rhombohedral La2ON [R-3m] / phonons alone in r2SCAN, at 300 K / electron λ_mfp (300 K, r2SCAN) 7.8 nm
tetragonal ScTi2Os3 [P4/mmm] / phonons alone in r2SCAN, at 300 K / electron λ_mfp (300 K, r2SCAN) 26.6 nm
hexagonal SrRh3B2 [P6/mmm] / phonons alone in r2SCAN, at 300 K / electron λ_mfp (300 K, r2SCAN) 21.7 nm
BaPt2Al2 [I4/mmm] / phonons alone in r2SCAN, at 300 K / electron λ_mfp (300 K, r2SCAN) 9.9 nm